Simulation summary

HISS gives a neutral Ca vacancy in SrCaAg2 (Pmma) (32-atom cell) a density of states within about 0.4 eV of the Fermi level of 0.454 states/eV per atom.
HISS predicts that C15Nb13Sc2Ta15 (Cm, monoclinic) (far pair) has a density of states within about 0.4 eV of the Fermi level of 0.251 states/eV per atom.